Simulation summary

compound; space group; theory; estimated depth of Ce³⁺'s 5d level below the conduction band [eV]
Al5Ac3O12; Ia-3d; r2SCAN+U, at the ground state's structure; 0.66
LaKSiO4; Pnma; r2SCAN+U, at the ground state's structure; 0.88
LaHBrF; R-3m; r2SCAN+U, at the ground state's structure; 0.42
BeY2CaO5; Pna21; r2SCAN+U, at the ground state's structure; 0.21
YNaP2O7; P21; r2SCAN+U, at the ground state's structure; 1.06
Gd2BaSi3O10; P21/m; r2SCAN+U, at the ground state's structure; 0.61
GdCsSiS4; P212121; PBEsol, at the ground state's structure; 0.61
rhombohedral GdOF; -; PBEsol, at the ground state's structure; 0.67